Simulation summary

compound & case & theory & remark & result \\
\hline
atomic Cl adsorbed on Si-terminated tetragonal WSi2(112) precovered with 16.9 F per nm² & 1.24 nm² cell & r2SCAN+rVV10//rev-vdW-DF2 & the same calculation in rev-vdW-DF2 missed its lab check on clean surfaces; the surface itself rearranges; the layer rearranges into a higher form than its reference, and a lower one may exist; the layer has a lower arrangement that the search missed; may include a further rebuilding of the surface & binding energy to the surface (negative if bound) -2.78 eV; change in E$_{ads}$ with respect to the pristine surface (positive = less strongly bound) 1.15 eV \\
β-Si$_3$N$_4$(0001) with 6.0 Cl and 6.0 NH per nm² and adsorbed SiH$_2$Cl$_2$ & molecular adsorption, coverage 0.67 nm⁻² & rev-vdW-DF2//r2SCAN+rVV10 & not checked against measurements & ΔE$_{ads}$ (negative means binding) -0.22 eV \\
InMe3 adsorbed on α-cristobalite SiO2(101) with 4.9 Cl per nm² & molecular adsorption, coverage 0.61 nm⁻² & r2SCAN+rVV10 & not checked against measurements & ΔE$_{ads}$ (negative means binding) -0.46 eV \\
C2H4 adsorbed on bare wurtzite ZnO(10-10) & coverage 0.75 per nm², intact & ωB97M-V//r2SCAN+rVV10 & - & ΔE$_{ads}$ (negative means binding) -0.81 eV \\
CH3 adsorbed on Co/Si-terminated CoSi(100) precovered with 3.4 CH2CHCH2 per nm² & 1.17 nm² cell & rev-vdW-DF2 & this method missed its lab check on clean surfaces & binding energy to the surface (negative if bound) -1.80 eV; change in E$_{ads}$ with respect to the pristine surface (positive = less strongly bound) 0.49 eV \\
SiH3(NMe2) adsorbed on fluorinated anatase TiO2(001), with 4.7 terminal F per nm² & molecular adsorption, coverage 0.78 nm⁻² & rev-vdW-DF2//r2SCAN+rVV10 & not checked against measurements; the real surface's reconstruction is left out & ΔE$_{ads}$ (negative means binding) -1.03 eV \\
CF$_4$ adsorbed on chlorinated m-HfO$_2$(-111) (2.3 nm⁻² terminal Cl, 6.9 nm⁻² bridging Cl) & molecular adsorption, coverage 0.76 nm⁻² & HSE06-D3//r2SCAN+rVV10 & not checked against measurements & ΔE$_{ads}$ (negative means binding) -0.17 eV \\
acetylacetone (enol) adsorbed on zinc-blende ZnS(110), with one H2S for each top Zn, a third of them split into SH and H & molecular adsorption, coverage 0.82 nm⁻² & r2SCAN+rVV10 & not checked against measurements & ΔE$_{ads}$ (negative means binding) -0.63 eV \\
SiH3Cl adsorbed on Si-terminated tetragonal MoSi2(112) precovered with 8.1 Cl per nm² & 1.24 nm² cell & rev-vdW-DF2 & this method missed its lab check on clean surfaces; the surface itself rearranges; the layer has a lower arrangement that the search missed; may include a further rebuilding of the surface & binding energy to the surface (negative if bound) -0.34 eV; change in E$_{ads}$ with respect to the pristine surface (positive = less strongly bound) 0.00 eV \\
SiHCl3 adsorbed on Si-terminated NiSi2(111) precovered with 15.6 Si per nm² & 1.15 nm² cell & rev-vdW-DF2 & this method missed its lab check on clean surfaces & binding energy to the surface (negative if bound) -0.34 eV; change in E$_{ads}$ with respect to the pristine surface (positive = less strongly bound) 0.05 eV \\
CH$_3$CH$_2$CH$_2$CH$_3$ on Co/Si-terminated CoSi$_2$(110) & - & RPBE//rev-vdW-DF2 & the same calculation in rev-vdW-DF2 missed its lab check & binding energy to the surface (negative if bound) 0.21 eV; E$_f$ (vs. CH$_4$(g), H$_2$(g)) 2.59 eV \\
Al(CH$_3$)$_3$ adsorbed on N(CH$_3$)$_2$-precovered Mo(321) with 3.6 N(CH$_3$)$_2$ per nm² & simulation cell of 1.11 nm² in the surface plane & rev-vdW-DF2 & this method missed its lab check on clean surfaces; the layer rearranges into a higher form than its reference, and a lower one may exist; an adsorbed state may be short-lived; it may split as it lands & binding energy to the surface (negative if bound) -0.63 eV; change in E$_{ads}$ with respect to the pristine surface (positive = less strongly bound) 1.84 eV \\
Rh(100) with adsorbed CH$_4$ & - & rev-vdW-DF2 & this method missed its lab check & binding energy to the surface (negative if bound) -0.15 eV \\
Al(CH3CH(CH2)CH3)3 adsorbed on Al/Sc-terminated Al3Sc(111) precovered with 2.5 (Cp) per nm² & simulation cell of 2.03 nm² in the surface plane & RPBE//rev-vdW-DF2 & the same calculation in rev-vdW-DF2 missed its lab check on clean surfaces & binding energy to the surface (negative if bound) 0.82 eV \\
CH$_3$ adsorbed on CO-precovered Ir(211) with 9.1 CO per nm² & simulation cell of 1.09 nm² in the surface plane & r2SCAN+rVV10//rev-vdW-DF2 & the same calculation in rev-vdW-DF2 missed its lab check on clean surfaces & binding energy to the surface (negative if bound) -1.82 eV; change in E$_{ads}$ with respect to the pristine surface (positive = less strongly bound) 0.91 eV \\
HF adsorbed on Si-terminated PtSi(011) (axes b < a < c) precovered with 5.7 F per nm² & simulation cell of 1.58 nm² in the surface plane & rev-vdW-DF2 & this method missed its lab check on clean surfaces; the surface itself rearranges; the layer rearranges into a lower form than its reference & binding energy to the surface (negative if bound) -0.29 eV; change in E$_{ads}$ with respect to the pristine surface (positive = less strongly bound) -0.06 eV \\
CH$_4$ adsorbed at a fluorinated α-Al$_2$O$_3$(1-102) surface carrying 8.2 singly coordinated and 8.2 bridging F atoms per nm² & molecular adsorption, coverage 0.82 nm⁻² & r2SCAN+rVV10 & not checked against measurements; the surface is metastable, as it has a lower form & ΔE$_{ads}$ (negative means binding) -0.13 eV \\
SiCl3OC(CH3)(CHC(CH3)(O)) adsorbed on Sc/Si-terminated ScSi(010) (axes c < a < b) & - & r2SCAN+rVV10//rev-vdW-DF2 & the same calculation in rev-vdW-DF2 missed its lab check; a lower, chelated state may have been missed & binding energy to the surface (negative if bound) -3.50 eV; ΔE$_{form}$ against gas-phase CH$_4$, H$_2$O, SiH$_4$, HCl and H$_2$ -0.47 eV \\
(CH₃)₂NNH₂ on NH-precovered Ru(0001) (9.8 NH/nm²) & supercell area of 1.02 nm² & optB88-vdW//rev-vdW-DF2 & the same calculation in rev-vdW-DF2 missed its lab check on clean surfaces & binding energy to the surface (negative if bound) -0.75 eV \\
MoBr4 adsorbed on Si-terminated Mo3Si(110) precovered with 7.4 Br per nm² & 1.35 nm² cell & r2SCAN+rVV10//rev-vdW-DF2 & the same calculation in rev-vdW-DF2 missed its lab check on clean surfaces & binding energy to the surface (negative if bound) -0.51 eV \\
XeF2 adsorbed on Si(100)-(2×1), with one NH2 and one H on each dimer, and every NH2 on the same side of the row & coverage 0.85 per nm², intact & HSE06-D3//r2SCAN+rVV10 & not checked against measurements; at best metastable, as a reacted form is lower in r2SCAN+rVV10 & ΔE$_{ads}$ (negative means binding) -0.34 eV \\
Si3H8 adsorbed on Si-terminated IrSi(011) (axes b < a < c) precovered with 8.9 Cl per nm² & 1.57 nm² cell & rev-vdW-DF2 & this method missed its lab check on clean surfaces & binding energy to the surface (negative if bound) -0.39 eV \\
acetic acid adsorbed on Ge(110), with one H on each top Ge atom & molecular adsorption, coverage 0.74 nm⁻² & ωB97M-V//r2SCAN+rVV10 & not checked against measurements & ΔE$_{ads}$ (negative means binding) -0.29 eV \\
CH$_3$CH$_2$CH$_3$(ads) on NiAl(100) with Al termination & - & rev-vdW-DF2 & this method missed its lab check & binding energy to the surface (negative if bound) -0.27 eV; E$_f$ (vs. CH$_4$(g), H$_2$(g)) 1.06 eV \\